MgPO3F [R-3, no. 148] | r2SCAN+rVV10 | G: 37 GPa | E-modulus: 87 GPa
KNiCl3 [P63/mmc, no. 194] | DFT (PBE) | density: 2.75 g/cc | energy of cohesion: 3.19 eV/atom